First-principles data

rev-vdW-DF2 predicts that the splitting of surface-bound MoCl4 into adsorbed MoCl3 and one chlorine adatom on the silicon-terminated (112) face of tetragonal MoSi2 precovered with 7.3 hydrogen atoms per square nanometer (in-plane cell area 1.24 nm²) (remark: the layer rearranges into a higher form than its reference, and a lower one may exist) has a d_TS(Mo-Cl), breaking bond of 3.15 Å, an abs(ν_imag) at the TS, rigid slab of 54 cm^-1, a net Bader charge of the adsorbate at the transition state of -0.96 e and a ZPE correction to the forward barrier of -0.01 eV.